We ran PBEsol on tetragonal CoSi₂ (P4/mmm) and found that its lowest optical phonon frequency at Γ (imaginary shown as negative) is 212.9 cm^-1.
We ran PET-OMAD-S (machine-learned potential) on B2 LaMg ((001) in-plane biaxial strain of -3%, no out-of-plane cell relaxation) and found that its lowest optical phonon frequency at Γ (imaginary shown as negative) is 206.5 cm^-1.
When monoclinic Zn₇MgS₈ (Pm) is calculated with SevenNet-l3i5 (machine-learned potential), the lowest optical phonon frequency at Γ (imaginary shown as negative) is 53.73 cm^-1.
When cubic RuSi₂ (Fm3̄m) (constrained to the CoSi₂ lattice) is calculated with PBEsol, the lowest optical phonon frequency at Γ (imaginary shown as negative) is 394.0 cm^-1.
We ran rev-vdW-DF2 on a two-dimensional structure of WSeTe (both in-plane lattice constants changed by +2.4%) and found that its lowest optical phonon frequency at Γ (imaginary shown as negative) is 133.7 cm^-1.
When trigonal Mg₂SSe (P3m1) (P = 4 GPa) is calculated with PBE, the lowest optical phonon frequency at Γ (imaginary shown as negative) is 65.64 cm^-1 and the ⟨ε_∞⟩ is 4.356.
When romarchite (SnO) ((001)-plane biaxial strain: +1%) is calculated with optB88-vdW, the lowest optical phonon frequency at Γ (imaginary shown as negative) is 95.15 cm^-1.
We ran AM05 on MoSi2-type Au₂Al and found that its lowest optical phonon frequency at Γ (imaginary shown as negative) is 100.4 cm^-1.
We ran LDA on cubic perovskite ZrBaO₃ (P = 3 GPa) and found that its lowest optical phonon frequency at Γ (imaginary shown as negative) is 108.3 cm^-1, its ⟨ε_∞⟩ is 4.926, its orientationally averaged refractive index in the long-wavelength limit is 2.219 and its birefringence n_∥ − n_⊥ relative to the optic axis is 0.000. In experiments on ZrBaO3 (Pm-3m) at ambient pressure, the electronic permittivity is 4.
We ran PET-MAD-S 1.6 (machine-learned potential) on hexagonal TiLa₂N₂S₂ (P6̄m2) and found that its lowest optical phonon frequency at Γ (imaginary shown as negative) is 41.16 cm^-1.
We ran PET-OMAD-S (machine-learned potential) on trigonal ZnCdO₂ (P3m1) and found that its lowest optical phonon frequency at Γ (imaginary shown as negative) is 64.08 cm^-1.
We ran MACE-MPA-0 (machine-learned potential) on tetragonal AgK₃Cs₂O₂Te (P4̄m2) and found that its lowest optical phonon frequency at Γ (imaginary shown as negative) is 34.58 cm^-1.
We ran vdW-DF-C09 on tetragonal TlSe and found that its lowest optical phonon frequency at Γ (imaginary shown as negative) is 30.14 cm^-1.
We ran PBE+D3(BJ) on hexagonal InTe (P6̄m2) and found that its lowest optical phonon frequency at Γ (imaginary shown as negative) is 19.29 cm^-1.
When tetragonal InScN₂ (P4/mmm) (-3% [110] uniaxial strain) is calculated with PW91, the lowest optical phonon frequency at Γ (imaginary shown as negative) is 113.1 cm^-1.
We ran PBEsol on monoclinic Pt₅Ge₂Si₃ (C2/m) and found that its lowest optical phonon frequency at Γ (imaginary shown as negative) is -59.42 cm^-1.